Calculated properties

- InSc3O6 in R-3: DFT-PBE frequency of the lowest Γ-point optical mode (negative values denote imaginary frequencies) 116.8 cm⁻¹
- Fe3TlTe3 in P63/m, No. 176: DFT-PBE formation energy -0.13 eV atom⁻¹
- Zn2Mn3O5 in I4/mmm, No. 139: DFT-PBEsol total magnetic moment per atom 1.40 μB/atom
- cubic BZO, under biaxial strain of +1% in the (111) plane: rigid-ion Morse (force field) strain-induced change in total energy 2.792 meV/atom, average of the two in-plane principal stresses (tension taken as positive) 2.995 GPa
- KTaO3 in R-3: DFT-PBE (remark: without LO-TO splitting) highest phonon wavenumber at q = 0 (without LO–TO splitting) 763 cm⁻¹; vs experimental value: KTaO3 (phase not stated): highest zone-centre phonon = 829 cm⁻¹ (2 K, LO4 mode, normalized to zero stress, stress-induced Raman)
- ordered Mo0.5W0.5O3 in P4mm, No. 99, under biaxial strain of -2.4% in the (001) plane: SevenNet-0 (machine-learned potential) strain-induced change in total energy 21.03 meV/atom, average of the two in-plane principal stresses (tension taken as positive) -9.133 GPa
- ordered Sn0.5Si0.5O2 in P21, No. 4: DFT-r2SCAN ρ_calc 3.277 g/cc, mean nearest-neighbour (NN) spacing 1.669 Å, a 5.240 Å, unit cell dimension b 8.762 Å, lattice constant c 5.275 Å, lattice parameter β (conventional cell) 118.1 degrees
- PtVSi in F-43m, No. 216: DFT-PBEsol atomic volume 15.3 A^3/atom